Calculations on the vacancy–Si complex (V(O)–Si(Hf)) in HfZrO4 [Pc, no. 7] (polar orthorhombic phase, Hf and Zr in alternate (001) planes, charge -1, spin 1/2, on the O site with 2 Hf and 1 Zr at a mean 2.11 Å, about C1 symmetry, nucleus: O with 1 Hf at 2.02 Å and 2 Zr at 2.03 to 2.10 Å, 3.1 Å from the atom with the most spin) with HSE06 yield a ¹⁷O principal hyperfine coupling constant (smallest in magnitude) of -10.5 MHz, a ¹⁷O principal hyperfine coupling constant (middle by magnitude) of -10.5 MHz, a largest-magnitude principal value of the ¹⁷O hyperfine tensor of -14.3 MHz and an A_iso^core(¹⁷O) of 0.65 MHz.